DFT results

| crystal | case | method | remark | thermodynamic charge transition level ε(+1/0) referenced to the SnO valence band maximum [eV] |
|---|---|---|---|---|
| V_O near the amorphous-Al₂O₃/SnO(001) interface | a-Al₂O₃ side, 1.5 Å from interface 2, site with 3 Al nearest neighbors | r²SCAN+rVV10 | one site in one model; one charge is only metastable; the same calculation in HSE06 missed its lab check | -0.53 |